Computed values

We ran r2SCAN on Sr2Mg6Sn3 (10-10) in P-62m (7.5 Å thick) and found that its computed energy band gap is 0.0 eV. When RbCdIrCl6 (11-20) in P312 (6.5 Å thick) is calculated with LDA, the computed energy band gap is 0.7 eV. We ran r2SCAN on Cu3CoSe4 in P-43m and found that its computed energy band gap is 0.0 eV. When YTaO4 (100) in Pmn21 (7.1 Å thick) is calculated with HSE06, the computed energy band gap is 4.8 eV. Experiment gives bulk YTaO4 (phase not stated) an optical gap of 5.0 eV (luminescence excitation spectrum). When Co2Sn3 (0001) in P63/mmc (12.6 Å thick) is calculated with HSE06, the computed energy band gap is 0.0 eV. We ran sX-LDA on Al5P2Sb3 (100) in Imm2 (6.2 Å thick) and found that its computed energy band gap is 0.4 eV. We ran r2SCAN on WSb2S (010) in C2/m (7.9 Å thick) and found that its computed energy band gap is 0.0 eV. We ran LDA on AgSn2Bi in Cmcm and found that its computed energy band gap is 0.0 eV. We ran TPSS on CsRbK2Pt2Te4 in C2 and found that its computed energy band gap is 1.0 eV. We ran N12 on Ta4VMo in I4/mmm and found that its computed energy band gap is 0.0 eV. When Mo2P3 in C2/m is calculated with r2SCAN-L, the computed energy band gap is 0.0 eV. We ran BEEF-vdW on PdNiF6 in R-3 and found that its computed energy band gap is 1.0 eV. When V4Au2CN (10-10) in P-3m1 (12.6 Å thick) is calculated with HSE06, the computed energy band gap is 0.0 eV. When the (101) surface of LaCu2Zn4 in I4/mmm (8.0 Å film) is calculated with r2SCAN+D3(BJ)+SOC, the computed energy band gap is 0.0 eV. We ran HSE06 on ε1-Cu3Ge (001) in Pmmn (4.5 Å thick) and found that its computed energy band gap is 0.0 eV. When ScPd6Ge2 in P-62m is calculated with HSE06, the computed energy band gap is 0.0 eV. When Pd3Pt3CoAl2 in Cm is calculated with PBEsol, the computed energy band gap is 0.0 eV. We ran vdW-DF2 on Zr2Sn2S7Se in Pm (remark: doubtful: the gap is so narrow that the bands may be crossed or inverted) and found that its computed energy band gap is 0.1 eV. We ran HSE06 on Ca2YAg (110) in P4mm (7.7 Å thick) and found that its computed energy band gap is 0.0 eV. When MgW4Ir5 (110) in P4/mmm (5.9 Å thick) is calculated with HISS, the computed energy band gap is 0.0 eV. When MgAuZn2 (100) in I4/mmm (6.0 Å thick) is calculated with HSE06, the computed energy band gap is 0.0 eV. We ran HISS+SOC on the (100) surface of AuTlS2 in P4/mbm (14.8 Å film) and found that its computed energy band gap is 1.2 eV. We ran HSE06 on Pd7Ag6 (10-11) in R-3m (13.3 Å thick) and found that its computed energy band gap is 0.0 eV. We ran HSE06 on SrPt2GaAl (100) in I-4m2 (4.2 Å thick) and found that its computed energy band gap is 0.0 eV.